First-principles data

bare monoclinic HfO2(001), surface Hf atom (bonded to 5 O, and to Cl of the adsorbate; 0.9 Å below the adsorbate-free surface's top heavy atom; one of 2 alike) beside intact adsorbed AlCl3, coverage 0.95 per nm²
functional: r2SCAN+rVV10
remark: the surface is metastable, as it has a lower form; at best metastable, as a reacted form is lower
shortest bond length Hf-O: 1.98 Å
longest bond length Hf-O: 2.41 Å
bond length Hf-Cl (to the adsorbate): 2.53 Å

bare Ir(111), ordered monolayer of the thiol C11H22S (R-SH → RS* + ½ H2, R = undec-10-enyl), 3.93 molecules per nm², 1 per cell
functional: optB88-vdW on rev-vdW-DF2 geometries
remark: not checked against measurements; noisy by about 0.05 eV
work function of the uncoated surface: 5.76 eV

alpha-quartz silica, K–C complex (K_i–C_O), net spin 2 μB at charge +1 and 1 μB at charge 0, in a metastable form at charge 0
functional: DD-r2SCAN
remark: such barriers missed their lab check, and real ones can be far lower
Marcus capture barrier (electron capture at charge +1): 2.14 eV

alpha-alumina (space group R-3c), vacancy–Ca complex (V_Al–Ca_Al), charge -3, spin 1/2, about C1 symmetry, nucleus: Al with 6 O at 1.79 to 1.99 Å, 1.79 Å from the atom with the most spin
functional: DFT-HSE06
quadrupole coupling eQVzz/h of ²⁷Al: -6.82 MHz
field-gradient asymmetry η: 0.34
net spin on the atom (in its Voronoi cell): -0.002 electrons
net s spin on the atom (in its PAW sphere): -0.002 electrons
net p spin on the atom (in its PAW sphere): -0.004 electrons

clean GaN(10-10), ordered monolayer of the thiol C7H8S (R-SH → RS* + H*, R = benzyl, H* on a surface anion), 2.43 molecules per nm², 2 per cell
functional: rev-vdW-DF2
remark: not checked against measurements
reaction energy per molecule (from the uncoated surface and the gas, negative if favourable): -3.16 eV
reaction energy per area (from the uncoated surface and the gas, negative if favourable): -7.7 eV/nm²

amorphous In-Ga-Zn oxide (In:Ga:Zn = 3:2:1), O atom (bonded to 2 In and 1 Zn; to 2 In and 2 Zn without the defect; 3.17 Å from the defect) at an O vacancy (charge +2; the missing O was bonded to 1 In, 1 Ga and 2 Zn; nearest metals Ga at 2.3 Å, Zn at 2.3 Å, Zn at 2.5 Å, In at 2.6 Å and Zn at 3.1 Å)
functional: HSE06 on r2SCAN geometries
remark: such values missed their lab check; a learned potential made the glass
quadrupole coupling C_Q of ¹⁷O: 5.37 MHz

orthorhombic Hf0.5Zr0.5O2 between TiN(111) electrodes with 5.6 more O per nm², O atom (bonded to 2 Hf at 2.05 to 2.30 Å and 2 Zr at 2.10 to 2.46 Å; 2.5 Å from the defect's centre; 4.1 Å into the orthorhombic Hf0.5Zr0.5O2 from the electrode's outer plane that the polarization points away from) at an O vacancy (4.0 Å into the orthorhombic Hf0.5Zr0.5O2 from the electrode's outer plane that the polarization points away from) in a stack
functional: r2SCAN ΔSCF
remark: atoms' shifts narrowly missed their lab check; one small model of the interface; the oxide has a head-to-head domain wall; the shift's zero is unsure by a few tenths of an eV
core-level O 1s binding-energy shift (relative to the mean line 3 to 5.5 Å from the metal in the orthorhombic Hf0.5Zr0.5O2 without the defect): -0.35 eV

amorphous In-Ga-Zn oxide (In:Ga:Zn = 1:3:6), O atom (bonded to 1 In, 1 Ga and 1 Zn at 1.82 to 2.08 Å), defect-free, quenched sample 7
functional: HSE06 on r2SCAN geometries
remark: such values missed their lab check; a learned potential made the glass
quadrupole coupling C_Q of ¹⁷O: 5.22 MHz

gaseous Y(C17H29)2(BH4) (C17H29 has SMILES CC(C)(C)c1cc(C(C)(C)C)[c-](C(C)(C)C)c1), from the crystal with space group C2/c, 2 formula units per primitive cell, hypothetical packing copied from the Tm analogue
functional: rev-vdW-DF2
dipole moment: 3.89 D
mean Y-C bond length: 2.675 Å
mean Y-B bond length: 2.676 Å

Ge(111), with one H on each top Ge atom, band of the rock of CH3 bonded to N (mixed with the antisymmetric deformation of CH3 bonded to N; the highest in wavenumber of 3 such; 3 modes per cell) at the reacting site after the step Ge-H* + Hf(NMe2)4 → Ge-Hf(NMe2)3* + HNMe2, 1.2 nm² cell
functional: r2SCAN+rVV10
remark: not checked against measurements; the product may have lower forms
infrared intensity (per cell, field normal to the surface): 11 km/mol

a-Si3N4 (4.3 F nm⁻², 4.3 NH nm⁻²), etch step (*N)3SiF + H(g) → (*N)2SiHF + *N• (H• breaking the Si-N back bond, from the Si side), at a site with one Si that starts bonded to F at 1.58, N at 1.73, N at 1.77 and N at 1.80 Å, whose 1.80 Å bond breaks, 1.16 nm² cell
functional: HSE06-D3(BJ)//r2SCAN+rVV10
remark: its edge-sharing tetrahedra may be unusually reactive; one patch of a glass that a learned potential made; one site of one small amorphous model; the surface is metastable, as it has a lower form
calculated gap of the thin slab with its surface states (with the products adsorbed): 1.92 eV

a free-standing (101) film of 8 cation layers cut from polar orthorhombic (Pca21) Hf0.5Zr0.5O2, polar axis c, Hf and Zr in alternate planes, with 4 H2O taken up on each face and 1 × (H⁺ taken off on the positive face and H⁺ added on the negative face) per 37 Å² cell
functional: r2SCAN+rVV10
remark: not checked against measurements; the bare film is only metastable
energy change from the bare film (per cell, taking up H2O, negative if favorable): -12.449 eV

Ge–Si bond scission in aqueous GeH(SiH3)(OH)-SiH3, a molecular model of SiGe, by H2O with the aid of H3PO4, 3 further explicit waters, etchant at 1 mol/L, direct path with no adduct
functional: ωB97M-V/C-PCM//B3LYP-D4
remark: this method missed its lab check; in ωB97M-V/SMD it lies below a neighboring minimum, so is no barrier from that side
Gibbs energy of the second transition state relative to the separated reactants (H transfer, 25 °C): 172.4 kJ/mol
Gibbs energy of the third transition state relative to the separated reactants (2 H transfers, 25 °C): 170.5 kJ/mol

surface reaction CH2C(O)O_ads → CHC(O)O_ads + H_ads on single-crystal Rh(100)
functional: r2SCAN+rVV10//rev-vdW-DF2
remark: not checked against measurements
reaction energy (each species adsorbed separately): 0.21 eV

rhombohedral YOF (space group R-3m), Sc on Y's site
functional: DFT-r2SCAN
distance from the Sc atom to its nearest neighbour, O (charge -1): 2.12 Å
displacement of the Sc atom from the lattice site (charge -1): 0.27 Å
distance from the Sc atom to its nearest neighbour, O (charge -2): 2.03 Å
displacement of the Sc atom from the lattice site (charge -2): 0.16 Å

tetragonal P42/nmc ZrO2 co-doped with Y on 3.12% of cation sites and Cl on 1.56% of anion sites, stress-free, one quasi-random Zr31YO63Cl cell
functional: r2SCAN+rVV10
effective coordination number of Y: 7.6
mean bond length of Y: 2.309 Å
effective coordination number of Zr: 6.4
mean bond length of Zr: 2.145 Å
effective coordination number of O: 3.2
mean bond length of O: 2.149 Å

non-crystalline In–Ga–Zn oxide with [In]:[Ga]:[Zn] = 5:1:3, O atom (bonded to 2 In and 2 Zn; 3.41 Å from the defect) at an O vacancy holding one H (charge -1; as H on metal; the missing O was bonded to 2 In and 2 Zn; nearest metals In at 1.6 Å, In at 2.0 Å, Zn at 2.1 Å, Zn at 3.2 Å and Zn at 3.5 Å)
functional: DFT-r2SCAN
remark: not checked against measurements; a learned potential made the glass; metals trap two of the electrons, and in HSE06 such forms are almost never as stable as charge +1; without the cell's charged background, about 0.2 eV higher per unit of positive charge; with the core hole its sign may differ
initial-state O 1s binding-energy shift (relative to its element's mean in the defect-free film): 0.30 eV
initial-state O 1s binding-energy shift (relative to the same atom without the defect): -0.12 eV

Ag_3/Si(100)-p(2×2), clean, asymmetric dimers, lowest form found, unreacted with the surface
functional: DFT-PBEsol
remark: the same calculation in r2SCAN+rVV10 missed its lab check; may include a change of the surface itself
binding energy per atom against isolated adatoms (positive if bound): 0.05 eV
energy to detach one atom as an isolated adatom: 0.10 eV

anatase titanium dioxide (space group I41/amd), N–N complex (N_O–N_O), charge +1, spin 1/2, about Cs symmetry, nucleus: Ti with 5 O at 1.93 to 2.01 Å and 1 N at 2.05 Å, 2.05 Å from the atom with the most spin
functional: DFT-HSE06
remark: hardly checked against measurements for such a metal; this charge is never the stable one; much of the isotropic part may be the PAW potential's error; the orbital term is left out, and may be large
principal ⁴⁷Ti hyperfine value (smallest in size): 6.65 MHz
principal ⁴⁷Ti hyperfine value (middle in size): 7.59 MHz
principal ⁴⁷Ti hyperfine value (largest in size): 14.9 MHz
core-polarization part of the isotropic ⁴⁷Ti hyperfine coupling: 8.34 MHz

Mn substituting for Ru at the Σ5 (210)[001] symmetric tilt grain boundary in CsCl-type RuAl, 0.84 solute atoms per nm²
functional: DFT-r2SCAN
shortest Mn-Al distance: 2.48 Å
shortest Mn-Ru distance: 2.53 Å
expansion normal to the boundary, relative to the clean one: -0.01 Å
magnetic moment of the Mn solute: 3.50 μB

amorphous GaZnO_x (Ga/Zn = 1/5), Zn atom (bonded to 4 O; 3.89 Å from the defect) at an O vacancy holding two H (charge 0; as two H on metals; the missing O was bonded to 2 Ga and 1 Zn; nearest metals Ga at 1.8 Å, Zn at 2.0 Å, Ga at 2.8 Å, Zn at 3.2 Å and Zn at 3.3 Å)
functional: DFT-r2SCAN
remark: not checked against measurements; a learned potential made the glass; includes a lasting rearrangement of the glass; with the core hole its sign may differ
initial-state Zn 1s binding-energy shift (relative to its element's mean in the defect-free film): 0.15 eV
initial-state Zn 1s binding-energy shift (relative to the same atom without the defect): -0.08 eV

isolated slab with 6 metal-atom layers built from bulk ferroelectric Pca21 ZrO2 in the (001) orientation, polar axis c, with 1 × (O replaced by NH) on each face per 27 Å² cell, faces named by its polarization as cut
functional: PBEsol on r2SCAN+rVV10 geometries
remark: not checked against measurements; the film left that phase as it relaxed, and what it became depends on the search; rough, as the bare film leaves this phase
energy change from the bare film (per O replaced by NH, taking up NH3 and giving off H2O, negative if favorable): 1.096 eV

Si2H6* → SiH3SiH2* + H* on I-precovered, Si-terminated tetragonal MoSi2(112) (5.6 I/nm²), 1.24 nm² cell
functional: rev-vdW-DF2
remark: the barrier may be far too high, as the path may not begin at the reactant's lowest pose; the surface itself rearranges; the layer rearranges into a higher form than its reference, and a lower one may exist; the search may have missed a lower arrangement of the layer
Si-H distance in the transition state (breaking bond): 2.12 Å
magnitude of the transition state's imaginary frequency (rigid slab): 433 cm-1
net Bader charge on the adsorbate in the transition state: -0.25 e
zero-point correction to the forward barrier: -0.04 eV

amorphous In-Ga-Zn oxide (In:Ga:Zn = 1:2:1), Ga atom (with a share of the trapped electrons; neighbours O at 1.86, 1.98 and 1.99 Å; nearest metal Zn at 2.36 Å; 3.17 Å from the defect) at interstitial H (charge -1; as a hydroxyl; nearest metals Zn at 2.2 Å, Ga at 2.2 Å, In at 2.7 Å, Zn at 2.8 Å and Ga at 3.1 Å)
functional: HSE06 on r2SCAN geometries
remark: such values missed their lab check; a learned potential made the glass; metals trap two of the electrons, and in HSE06 such forms are almost never as stable as charge +1
quadrupole coupling C_Q of ⁷¹Ga: -29.1 MHz
field-gradient asymmetry η: 0.75